Calculations on Hf3N4 (C2/m) with PET-MAD-S 1.6 (machine-learned potential) yield a total energy with respect to the I-43d structure of -102.0 meV/atom.